Calculated properties

NbW2MoSe8 [Pmm2] by GFN1-xTB (tight binding) → lowest optical-branch frequency at the BZ center (negative for an imaginary mode) 18.39 cm-1
PtAgCu4 [Cm] by EAM (force field) → lowest optical-branch frequency at the BZ center (negative for an imaginary mode) 95.57 cm-1
BaC2 [I4/mmm], cell parameters taken from SrC2 by rSCAN → lowest optical-branch frequency at the BZ center (negative for an imaginary mode) 143.2 cm-1
NbP [I4_1md] by PBEsol → lowest optical-branch frequency at the BZ center (negative for an imaginary mode) 188.6 cm-1
HgF2 [P42/mnm] by LDA (remark: doubtful: it relaxed to a cell whose proportions differ from the given one's by over 8%) → lowest optical-branch frequency at the BZ center (negative for an imaginary mode) -102.8 cm-1
InGaAlP3 [Cm] by MACE-MPA-0 (machine-learned potential) → lowest optical-branch frequency at the BZ center (negative for an imaginary mode) 64.99 cm-1
ordered In0.25Al0.75N [P3m1] by PBEsol → lowest optical-branch frequency at the BZ center (negative for an imaginary mode) 93.87 cm-1, relative permittivity εr (electronic contribution, averaged over directions) 5.374
HgSiNSb [P3m1] by MACE-MPA-0 (machine-learned potential) → lowest optical-branch frequency at the BZ center (negative for an imaginary mode) 29.44 cm-1
Sn2GeSe6, nanosheet by LDA → lowest optical-branch frequency at the BZ center (negative for an imaginary mode) 51.70 cm-1
ordered CdS0.5Se0.375Te0.125 [P3m1] by Stillinger-Weber (force field) → lowest optical-branch frequency at the BZ center (negative for an imaginary mode) 27.86 cm-1
ordered Pd2Si0.25Ge0.75 [P-6m2] by SevenNet-l3i5 (machine-learned potential) → lowest optical-branch frequency at the BZ center (negative for an imaginary mode) 39.17 cm-1
PtCo2GaAl2 [Cmmm] by PET-OMat-S (machine-learned potential) → lowest optical-branch frequency at the BZ center (negative for an imaginary mode) 119.4 cm-1